Simulation summary

Compound, Space group, Case, Method, Remark, Result
Pd7Cu, Fm-3m, "Co-for-Cu substitution (CoCu), 1 in 4", HSE03, -, spin polarisation near the Fermi level -64.25 %; largest spin moment on one atom 2.568 μB
Hf2Co2Au, P4/mbm, "(100) facet, 3.5 Å film", HLE17, doubtful, spin polarisation near the Fermi level -7.57 %
Mo2NiAl5, P4/mmm, "W-for-Mo substitution (WMo) (next to 12 Al), 1 in 8", r2SCAN, -, spin polarisation near the Fermi level -48.21 %; largest spin moment on one atom 0.530 μB
TbB6, Pm-3m, -, PBEsol, -, spin polarisation near the Fermi level -90.39 %; largest spin moment on one atom 5.603 μB